Simulation summary

crystal & space group & functional & result \\
\hline
Sr2NiAu & Amm2 & r²SCAN & average QTAIM atomic volume of Sr 21.9 Å^3; average QTAIM atomic volume of Ni 30.1 Å^3; average QTAIM atomic volume of Au 36.8 Å^3 \\
TiCu6Zn & C2/m & r²SCAN & average QTAIM atomic volume of Ti 9.7 Å^3; average QTAIM atomic volume of Cu 12.8 Å^3; average QTAIM atomic volume of Zn 11.8 Å^3 \\
C$_{12}$H$_{32}$Br$_{2}$CuO$_{10}$ & P-1, No. 2 & r²SCAN+rVV10 & average QTAIM atomic volume of Cu 13.5 Å^3; average QTAIM atomic volume of H 5.5 Å^3; average QTAIM atomic volume of C 7.4 Å^3; average QTAIM atomic volume of O 14.4 Å^3; average QTAIM atomic volume of Br 39.7 Å^3 \\
C$_{32}$H$_{16}$GeI$_{4}$N$_{8}$ & P-1, No. 2 & r²SCAN+rVV10 & average QTAIM atomic volume of Ge 8.6 Å^3; average QTAIM atomic volume of C 9.9 Å^3; average QTAIM atomic volume of N 14.7 Å^3; average QTAIM atomic volume of H 6.8 Å^3; average QTAIM atomic volume of I 48.5 Å^3 \\
NaSiBO$_{4}$ & P6$_{3}$, No. 173 & r²SCAN & average QTAIM atomic volume of Na 8.2 Å^3; average QTAIM atomic volume of Si 2.7 Å^3; average QTAIM atomic volume of B 1.1 Å^3; average QTAIM atomic volume of O 14.9 Å^3 \\
Ag$_{2}$SbTeS$_{4}$ & C2/c, No. 15 & r²SCAN & average QTAIM atomic volume of Ag 19.0 Å^3; average QTAIM atomic volume of Sb 20.3 Å^3; average QTAIM atomic volume of Te 24.8 Å^3; average QTAIM atomic volume of S 22.9 Å^3 \\
monoclinic NiCo2Se4 & C2/m & r²SCAN & average QTAIM atomic volume of Ni 10.8 Å^3; average QTAIM atomic volume of Co 10.3 Å^3; average QTAIM atomic volume of Se 21.4 Å^3 \\
ThSi2-type ytterbium disilicide & - & r²SCAN & average QTAIM atomic volume of Yb 15.8 Å^3; average QTAIM atomic volume of Si 20.3 Å^3 \\